Simulation summary

We ran r2SCAN+rVV10 on a 3-atom Rh cluster on bare C54-TiSi2(001) (lowest form found, including any reaction with the surface) (remark: it reacts with the surface, and a lower structure may well be missing; the thin slab distorts; the surface is metastable, as it has a lower form) and found that its shortest Rh-Rh distance within the cluster is 2.74 Å, its shortest distance to a surface Si atom is 2.25 Å, its net Bader charge on the cluster is -3.52 e, its net Hirshfeld spin moment on the cluster is 0.0 μB and its adhesion energy against the free cluster frozen in this shape (positive if bound) is 16.96 eV.
When CH$_{3}$I on Ni-terminated delta-Ni$_{2}$Si(100) (axes b < a < c) is calculated with rev-vdW-DF2 (remark: this method missed its lab check), the adsorption energy (negative if bound) is -1.15 eV and the formation energy (against CH4(g), HI(g) and H2(g)) is -0.49 eV.
We ran HISS on the H interstitial paired with the Fe interstitial in diamond cubic Si (net spin 3 μB at charge +2 and 2 μB at charge +1, in a metastable form at charge +2) (remark: a real capture probably passes through an excited state; from an extrapolated curve; such barriers missed their lab check, and real ones can be far lower) and found that its classical capture barrier from the configuration-coordinate curves (hole capture at charge +1) is 0.01 eV.
When oxygen interstitial in a-InGaZnO$_{4}$ (at a site where it rests at charge 0 as a peroxide ion, with O bonded to In at 2.12 Å, In at 2.16 Å, and O bonded to In at 2.11 Å, Fermi level at the conduction band minimum, against ½O2) is calculated with HISS (remark: a learned potential made the glass; not checked against measurements, and a related check on crystals missed; a single hole may be bound too weakly; one site in one model), the formation energy (charge -1) is -0.36 eV.
We ran ωB97M-V//ωB97X-D3(BJ) on the gas-phase dissociative electron attachment e⁻ + Co(OMe) → Co + OCH3⁻ (remark: not checked against measurements; a ground state's spin is unsure; spin-contaminated) and found that its thermochemical threshold energy at 0 K is 1.63 eV.
When the reaction O-H* + MoOF4 → O-MoF4(OH)* on amorphous MoO$_{3}$ with 4.1 OH/nm² (model of the native oxide on Mo) (1.46 nm² cell, gas at 10 Pa) is calculated with transition-state theory on optB88-vdW//r2SCAN+rVV10 (remark: r2SCAN+rVV10 missed its lab check on sticking probabilities; an upper limit; from a constrained structure, not a true saddle; one patch of a glass that a learned potential made; the product can fall back, so it assumes a further step that takes 1 s; with estimated vibrations), the log10 of the net rate per site in s⁻¹, ignoring competing reactions (150 °C) is -11.3, the log10 of the net rate per site in s⁻¹, ignoring competing reactions (250 °C) is -11.7, the log10 of the net rate per site in s⁻¹, ignoring competing reactions (350 °C) is -11.9 and the log10 of the net rate per site in s⁻¹, ignoring competing reactions (450 °C) is -12.0.
We ran HSE06 on r2SCAN geometries on an O atom (bonded to 1 In, 1 Ga and 2 Zn; 3.40 Å from the defect) at an O vacancy holding one H (charge +1; as H on metal; the missing O was bonded to 1 In, 2 Ga and 1 Zn; nearest metals Zn at 1.9 Å, In at 2.0 Å, Ga at 2.4 Å, Ga at 2.9 Å and Ga at 3.2 Å) in amorphous mixed oxide of indium, gallium and zinc in the atomic proportions 1:2:1 (remark: such values missed their lab check; a learned potential made the glass; includes a lasting rearrangement of the glass) and found that its quadrupole coupling C_Q of ¹⁷O is 3.52 MHz.
We ran DD-RSH-CAM on Ti replacing B in zinc-blende BP (F-43m, No. 216) (remark: a further charge may be stable; this method missed its lab check) and found that its highest stable charge is 1 e and its lowest stable charge is 0.00 e.